According to r2SCAN, the (110) surface of Sr2PdAg (space group P4/mmm) (10.6 Å film) has a calculated band gap of 0.00 eV.
According to PBEsol, the (110) face of Au<sub>8</sub>Ag<sub>3</sub>Ga<sub>2</sub> (space group Cmmm) (20.9 Å film) has a calculated band gap of 0.00 eV.
At the r2SCAN50 level, ordered SnS<sub>1.5</sub>Se<sub>0.25</sub>Te<sub>0.25</sub> (space group R3m) shows a calculated band gap of 2.93 eV.
At the r2SCAN+rVV10 level, ordered AlTeBr<sub>0.25</sub>Cl<sub>0.25</sub>I<sub>0.5</sub> (space group P1) shows a calculated band gap of 2.25 eV.
At the r2SCAN level, a slab cut parallel to the (001) plane of RhPtPd<sub>4</sub> (about 13 Å thick (on the ordered crystal's own axes), with Ni for the outermost Pd) shows a calculated band gap of 0.00 eV.
According to HSE06, the (11-20) face of TiNbMo (space group P3m1) (11.2 Å film) has a calculated band gap of 0.00 eV.
At the MS-B86bl level, the (010) surface of TiTa2Mo (space group Immm) (4.6 Å film) shows a calculated band gap of 0.00 eV.
At the HSE06 level, the (101) face of Sr<sub>3</sub>Ga<sub>2</sub>O<sub>6</sub> (space group I4/mmm) (7.6 Å film) shows a calculated band gap of 3.12 eV.
At the HSE06 level, MnPt<sub>3</sub> (space group P6<sub>3</sub>/mmc) shows a calculated band gap of 0.00 eV.
According to MVS, the (10-10) surface of Pd6Ge2S (space group P-62m) (17.9 Å film) has a calculated band gap of 0.00 eV.
According to HISS, MoTe2 (space group P-6m2) has a calculated band gap of 1.32 eV. As measured, MoTe2 (2H, P63/mmc) has a band gap of 1.0 eV.
According to HSE06, the (110) surface of Pb2HgF6 (space group Immm) (10.0 Å film) has a calculated band gap of 4.47 eV.